## individual Hf atom on the (100) surface of W
RPBE results
remark: the same calculation in r2SCAN+rVV10 missed its lab check on metal adatoms
adsorption energy referenced to the isolated gas-phase atom (negative if bound): -6.390 eV

## one Cu atom adsorbed on two Ru monolayers grown pseudomorphically on Pt(111)
RPBE results
remark: the same calculation in r2SCAN+rVV10 missed its lab check on metal adatoms; the added element's arrangement is assumed
adsorption energy referenced to the isolated gas-phase atom (negative if bound): -2.680 eV

## individual N atom on the (100) surface of Ir
RPBE results
remark: not checked against measurements
adsorption energy referenced to the isolated gas-phase atom (negative if bound): -4.868 eV

## individual Ga atom on the (110) surface of Ta
r2SCAN+rVV10 results
remark: this method missed its lab check on metal adatoms
adsorption energy referenced to the isolated gas-phase atom (negative if bound): -3.696 eV

## individual Ta atom on the (100) surface of Al
GGA-PBEsol results
remark: the same calculation in r2SCAN+rVV10 missed its lab check on metal adatoms; the adatom is metastable, as it's lower once it enters or rearranges the surface
adsorption energy referenced to the isolated gas-phase atom (negative if bound): -6.046 eV

## Al monomer on bare MgO(100)
rev-vdW-DF2 results
remark: the same calculation in r2SCAN+rVV10 missed its lab check on metal adatoms
adsorption energy referenced to the isolated gas-phase atom (negative if bound): -1.242 eV

## individual Zr atom on the (100) surface of Ag
GGA-PBEsol results
remark: the same calculation in r2SCAN+rVV10 missed its lab check on metal adatoms
adsorption energy referenced to the isolated gas-phase atom (negative if bound): -4.115 eV

## isolated Zn adatom on F-covered Si(111) (F bound 1:1 to the top-layer Si atoms)
r2SCAN+rVV10 results
remark: this method missed its lab check on metal adatoms; an idealized termination
adsorption energy referenced to the isolated gas-phase atom (negative if bound): -0.091 eV

## single W adatom on bare CoSi2(111), ending in a Si-Co-Si trilayer
RPBE results
remark: the same calculation in r2SCAN+rVV10 missed its lab check on metal adatoms
adsorption energy referenced to the isolated gas-phase atom (negative if bound): -6.869 eV

## a single W adatom on Cu(100) with Ag in a quarter of its top layer
GGA-PBEsol results
remark: the same calculation in r2SCAN+rVV10 missed its lab check on metal adatoms; the adatom is metastable, as it's lower once it enters or rearranges the surface; the added element's arrangement is assumed
adsorption energy referenced to the isolated gas-phase atom (negative if bound): -3.835 eV

## individual Co atom on the (0001) surface of Re
GGA-PBEsol results
remark: the same calculation in r2SCAN+rVV10 missed its lab check on metal adatoms
adsorption energy referenced to the isolated gas-phase atom (negative if bound): -4.901 eV

## single Cr adatom on θ-TaN(0001), with a full layer of NH in the places of the next N
r2SCAN+rVV10 results
remark: this method missed its lab check on metal adatoms; the program warned about an electronic state; the slab's magnetism may be an artefact; an idealized termination
adsorption energy referenced to the isolated gas-phase atom (negative if bound): -2.419 eV

## single copper adatom on gold (111) subjected to 1.5% in-plane biaxial compression
RPBE results
remark: the same calculation in r2SCAN+rVV10 missed its lab check on metal adatoms
adsorption energy referenced to the isolated gas-phase atom (negative if bound): -2.110 eV

## a single Cl adatom on bare TiC(100)
r2SCAN+rVV10 results
remark: not checked against measurements
adsorption energy referenced to the isolated gas-phase atom (negative if bound): -2.716 eV

## individual S atom on the (10-10) surface of Ru
r2SCAN+rVV10 results
remark: not checked against measurements; the slab's magnetism may be an artefact
adsorption energy referenced to the isolated gas-phase atom (negative if bound): -6.194 eV

## a single Co adatom on one layer of pseudomorphic Ru on Rh(111)
RPBE results
remark: the same calculation in r2SCAN+rVV10 missed its lab check on metal adatoms; the added element's arrangement is assumed
adsorption energy referenced to the isolated gas-phase atom (negative if bound): -3.744 eV

## lone W adatom on TiN(111) with a complete NH adlayer where the next N atoms would sit
r2SCAN+rVV10 results
remark: this method missed its lab check on metal adatoms; the adatom is metastable, as it's lower once it enters or rearranges the surface; it has partly or wholly broken a bond of the surface; an idealized termination
adsorption energy referenced to the isolated gas-phase atom (negative if bound): -5.710 eV

## isolated Bi atom adsorbed on diamond(111) capped by a full monolayer of H, one per top C atom
rev-vdW-DF2 results
remark: the same calculation in r2SCAN+rVV10 missed its lab check on metal adatoms
adsorption energy referenced to the isolated gas-phase atom (negative if bound): -0.213 eV

## single silver adatom on molybdenum (110) subjected to 3% in-plane biaxial compression
GGA-PBEsol results
remark: the same calculation in r2SCAN+rVV10 missed its lab check on metal adatoms
adsorption energy referenced to the isolated gas-phase atom (negative if bound): -3.049 eV

## individual Cr atom on the (100) surface of Fe
r2SCAN+rVV10 results
remark: this method missed its lab check on metal adatoms; functionals disagree on its spin
adsorption energy referenced to the isolated gas-phase atom (negative if bound): -2.792 eV

## individual Ni atom on the (100) surface of Nb
GGA-PBEsol results
remark: the same calculation in r2SCAN+rVV10 missed its lab check on metal adatoms
adsorption energy referenced to the isolated gas-phase atom (negative if bound): -5.716 eV

## single Ti atom adsorbed on monolayer WS<sub>2</sub>
r2SCAN+rVV10 results
remark: this method missed its lab check on metal adatoms; the adatom is metastable, as it's lower once it enters or rearranges the surface
adsorption energy referenced to the isolated gas-phase atom (negative if bound): -1.860 eV

## Ag/Co(0001) (single adatom, 1.5% biaxial tensile strain)
r2SCAN+rVV10 results
remark: this method missed its lab check on metal adatoms
adsorption energy referenced to the isolated gas-phase atom (negative if bound): -2.814 eV

## a single F adatom on Mg(0001)
r2SCAN+rVV10 results
remark: not checked against measurements
adsorption energy referenced to the isolated gas-phase atom (negative if bound): -5.974 eV